r2SCAN molecular dynamics gives one impact of a neutral 25 eV Ar atom on H-passivated Si(110) (one H per top-layer Si) (normal incidence, aim point 0.1 Å from the highest-lying Si, line–atom distances 0.91 Å (H, 1.2 Å above top) and 0.10 Å (Si, at top), 0 K slab, depth = distance below the highest host atom, negative when above) (remark: one trajectory, not a mean) a kinetic energy of the projectile (at 1.2 fs) of 25.01 eV, a kinetic energy of the projectile (at 7.1 fs) of 24.85 eV, a kinetic energy of the projectile (at 13.1 fs) of 23.77 eV, a kinetic energy of the projectile (at 19.7 fs) of 20.37 eV, a kinetic energy of the projectile (at 26.9 fs) of 10.80 eV and a kinetic energy of the projectile (at 28.4 fs) of 7.79 eV. r2SCAN molecular dynamics gives one impact of a neutral 15 eV Ar atom on free monolayer of h-BN (incident along the normal, on a line that passes 0.71 Å from B at the top and 0.73 Å from N at the top, slab at 0 K, depths below the host's highest atom, negative above it) (remark: one trajectory, not a mean) a kinetic energy of the projectile (at 1.3 fs) of 15.03 eV, a kinetic energy of the projectile (at 8.9 fs) of 14.85 eV, a kinetic energy of the projectile (at 16.6 fs) of 13.23 eV, a kinetic energy of the projectile (at 26.4 fs) of 5.73 eV, a kinetic energy of the projectile (at 28.2 fs) of 4.23 eV and a kinetic energy of the projectile (at 65.7 fs) of 0.67 eV.